DFT results

When an O atom (bonded to 1 In, 1 Ga and 1 Zn; 3.45 Å from the defect) at interstitial H (charge -1; as H on metal; nearest metals Ga at 1.9 Å, In at 2.0 Å, Zn at 2.5 Å, In at 3.0 Å and In at 3.1 Å) in non-crystalline In–Ga–Zn oxide with [In]:[Ga]:[Zn] = 2:1:1 is calculated with r2SCAN meta-GGA (remark: such values missed their lab check; a learned potential made the glass; usually not the lowest form at this charge), the quadrupole coupling C_Q of ¹⁷O is 4.11 MHz and the field-gradient asymmetry η is 0.43.

When HNMe2 adsorbed on fluorinated α-Al2O3(0001), with 15.3 bridging F per nm² (coverage 0.73 × 10¹⁴ cm⁻², molecular state) is calculated with RPA+rSE@PBEsol//r2SCAN+rVV10 (remark: not checked against measurements), the adsorption energy (negative if bound) is -0.22 eV.

We ran PBEsol ΔSCF on r2SCAN+rVV10 geometries on a Hf atom (bonded to 3 N and 5 C, and to O of the surface) of intact adsorbed HfCp(NMe2)3 on bare amorphous InGaZnO4 (coverage 0.86 per nm²) (remark: not checked against measurements; one small patch, and a learned potential made the glass; less sure for a transition metal in a compound) and found that its core-level Hf 4f7/2 binding-energy shift (relative to Hf bonded to 3 N and 5 C in gaseous HfCp(NMe2)3) is 1.29 eV.

When the gas-phase dissociative electron attachment e⁻ + MoCl2(OEt) → MoCl2⁻ + OEt is calculated with PBE0-D3(BJ)//ωB97X-D3(BJ) (remark: not checked against measurements; a structure keeps a stray imaginary mode), the thermochemical threshold energy at 0 K is 1.35 eV.

We ran RPBE//r2SCAN+rVV10 on the removal of one surface atom as IrBr3(g) on Br-adsorbed Ir(111) (θ = 7.9 Br/nm², initially adsorbate-free surface) (0.76 nm² supercell) (remark: not checked against measurements; an upper bound) and found that its removal energy (at the easiest site found, with any ligands taken from the surface) is 3.40 eV.

When wurtzite AlN with Dy on 8.33% of the cation sites (stress-free, one quasi-random Al44Dy4N48 cell, lowest unconstrained path found for polarization reversal in 48 formula units) is calculated with DFT-LDA (remark: not checked against measurements), the switching barrier is 75.0 meV per formula unit.

We ran r2SCAN+rVV10 on the reaction Si-O + H2O → Si-OH + H-O of one molecule with one Si-O bond in SiO₂ (amorphous) (attack at the Si of one SiO4 unit, 1.62 Å bond taken as typical, leaving O shared by 2 Si with a bridging angle of 128°) (remark: a learned potential made the glass) and found that its zero-point correction to the energy of the molecule beside the bond before it reacts (relative to the free gas and the empty glass) is 0.08 eV, its zero-point correction to the transition-state energy (relative to the free gas and the empty glass) is -0.01 eV and its zero-point correction to the reaction energy (from the free gas and the empty glass) is 0.09 eV.

When Mg substituting for Cu at the (101)[010] symmetric tilt grain boundary in θ-CuAl2 (one solute atom per 0.92 nm²) is calculated with RPBE (remark: not checked against measurements; a lower structure of the clean boundary exists), the segregation energy from a substitutional site in bulk CuAl2 (negative if bound) (most stable site) is -0.32 eV.